The reaction O-H* + Ru(chd)(CO)3 → O-Ru(CO)3(chd·H)* (Ru(chd)(CO)3 = tricarbonyl(1,3-cyclohexadiene)ruthenium) at a full inhibitor layer of acetic acid (bound by AcOH + OH* → C2H3O2* + H2O; 3.4 per nm²), less one molecule per cell, on amorphous SiO2 with 4.1 OH/nm² (1.45 nm² slab cell, gas phase at 10 Pa) was studied in transition-state theory on rev-vdW-DF2//r2SCAN+rVV10 (remark: not checked against measurements; an unconfirmed saddle; one patch of a glass that a learned potential made; the slab has a lower form; with estimated vibrations), where its common logarithm of the forward reaction rate coefficient (per second, from the adsorbed state) at 250 °C equals -0.7.
Within HSE06 on r2SCAN geometries, an O atom (bonded to 1 In, 1 Ga and 2 Zn; 3.68 Å from the defect) at an O vacancy (charge +2; the missing O was bonded to 1 In, 1 Ga and 2 Zn; nearest metals Zn at 1.8 Å, Zn at 1.8 Å, Ga at 2.7 Å, In at 3.0 Å and Zn at 3.0 Å) in melt-quenched amorphous InGaZnO4 (quench rate 3 K/ps) (remark: such values missed their lab check; a learned potential made the glass; includes a lasting rearrangement of the glass) is found to have a nuclear quadrupole coupling constant C_Q of ¹⁷O of -3.76 MHz.
The arsenic interstitial in c-silicon (ground-state structure at each charge state q) was studied in HSE06 (remark: it may have changed its form), where its thermodynamic transition level 0/-1 above the valence band edge for -2% biaxial strain on (001), in the most stable defect orientation equals 0.875 eV.
Within LDA on r2SCAN+rVV10 geometries, a vacancy of O at the 180° domain wall on (010) in polar orthorhombic (Pca21) HfO2 (with the tetragonal pattern kept and the polar layers in register, charge +2, defect at (0.25, 0.75, 0.25) of the non-polar parent's cell, 3-fold O site, one defect per 106 Å² of wall, wall moving with oxygen staying in its cation tetrahedron) (remark: not checked against measurements; a lower form on the path isn't counted; no true barrier, as the top lies below an end in this method; uncorrected for its images' field, which can attract the wall) is found to have an energy barrier for the domain wall to step through the defect in the easier direction of -0.021 eV and an E_b (wall step through the defect, harder direction) of -0.020 eV.
Within r2SCAN on r2SCAN+rVV10 geometries, a surface Ru atom (bonded to 9 Ru, and to S of the adsorbate; 1.2 Å below the adsorbate-free surface's top heavy atom) beside intact adsorbed PhSH on Ru(0001), with a quarter layer of O in hcp hollows (2×2) (coverage 0.99 per nm²) (remark: at best metastable, as a reacted form is lower) is found to have a ground-state Bader charge of Ru of 0.04 e and an atoms-in-molecules (AIM) charge on Ru with the core vacancy present and its charge counted of -0.26 e.